## SrScP, (100) film, about 10 Å thick (on the ordered crystal's own axes), with Sn for the outermost Sc
DFT-r2SCAN results
DOS near E_F (about ±0.2 eV): 0.791 states/eV per atom

## CuAuPd4, (110)-oriented film, about 12 Å thick, with Ag for the outermost Au
optPBE-vdW results
DOS near E_F (about ±0.2 eV): 1.310 states/eV per atom

## NiPdCo2(11-20) surface [P-6m2, #187], 3.8 Å film
DFT-HSE06 results
DOS near E_F (about ±0.2 eV): 0.251 states/eV per atom
spin polarisation near the Fermi level: -3.97 %
largest on-site spin moment: 2.353 Bohr magnetons

## Ga3RhSc3Si2(10-10) surface [P-62m, #189], 17.0 Å film
DFT-r2SCAN results
DOS near E_F (about ±0.2 eV): 0.326 states/eV per atom

## Mo2TaTi2(0001) surface [R-3m, #166], 13.9 Å film
DFT-HSE06 results
DOS near E_F (about ±0.2 eV): 0.858 states/eV per atom

## Pd3FeTi4 [P4/mmm, #123]
DFT-r2SCAN results
DOS near E_F (about ±0.2 eV): 0.943 states/eV per atom

## IrPdTe3(1 1 0) surface [Cmc21, #36], 8.0 Å film
BEEF-vdW results
DOS near E_F (about ±0.2 eV): 0.608 states/eV per atom

## CuRhScSi2(1 0 0) surface [I-4m2, #119], 5.7 Å film
DFT-r2SCAN results
DOS near E_F (about ±0.2 eV): 0.759 states/eV per atom

## RuLa [P63/mmc, #194]
DFT-PBEsol results
DOS near E_F (about ±0.2 eV): 0.548 states/eV per atom
mean Fermi speed: 5.753 10⁵ m/s
modulus of rigidity (Hill average): 23.13 GPa
modulus of elasticity (Hill average): 64.07 GPa
elastic stiffness constant C11: 112.5 GPa
elastic stiffness constant C12: 76.96 GPa

## Al2AuTi3(0 1 0) surface [Cmmm, #65], 11.7 Å film
DFT-PBEsol results
DOS near E_F (about ±0.2 eV): 1.259 states/eV per atom

## NiLaGe3(1 0 0) surface [I4mm, #107], 4.4 Å film
DFT-HSE06 results
DOS near E_F (about ±0.2 eV): 0.361 states/eV per atom

## La4BBrCl4(0 1 0) surface [C2/m, #12], 8.2 Å film
DFT-PBEsol results
DOS near E_F (about ±0.2 eV): 0.599 states/eV per atom

## AlNiMoTa(1 1 0) surface [F-43m, #216], 8.7 Å film
DFT (LDA) results
DOS near E_F (about ±0.2 eV): 0.794 states/eV per atom

## PtScY [P-62m, #189]
r2SCAN+SOC results
DOS near E_F (about ±0.2 eV): 0.937 states/eV per atom

## AlAg7(1 0 0) surface [I4/mmm, #139], 8.1 Å film
HSEsol results
DOS near E_F (about ±0.2 eV): 0.306 states/eV per atom

## TiHf2Si2 [P4/mbm, #127]
HSEsol results
DOS near E_F (about ±0.2 eV): 0.530 states/eV per atom

## Au3Zr2Mg(1 1 0) surface [P4/mmm, #123], 8.7 Å film
r2SCAN+D3(BJ) results
DOS near E_F (about ±0.2 eV): 0.881 states/eV per atom

## MoW2Nb2Ta [Cmmm, #65]
r2SCAN+SOC results
DOS near E_F (about ±0.2 eV): 0.704 states/eV per atom

## Mo4NbTi(1 0 0) surface [Cmmm, #65], 8.9 Å film
SG4 results
DOS near E_F (about ±0.2 eV): 0.888 states/eV per atom

## Ni3Ge [Pmmn, #59]
DFT-HSE06 results
DOS near E_F (about ±0.2 eV): 0.379 states/eV per atom

## GaTi2(0 0 1) surface [Cmcm, #63], 9.1 Å film
DFT-r2SCAN results
DOS near E_F (about ±0.2 eV): 1.352 states/eV per atom

## CuScY(1 0 1) surface [P4/nmm, #129], 11.1 Å film
DFT-r2SCAN results
DOS near E_F (about ±0.2 eV): 1.049 states/eV per atom

## Al9TaTi2(1 0 0) surface [C2/m, #12], 13.7 Å film
DFT-HSE06 results
DOS near E_F (about ±0.2 eV): 0.399 states/eV per atom

## Au4Fe(1 0 1) surface [I4/mmm, #139], 8.4 Å film
HISS results
DOS near E_F (about ±0.2 eV): 0.264 states/eV per atom
spin polarisation near the Fermi level: -8.98 %
largest on-site spin moment: 3.550 Bohr magnetons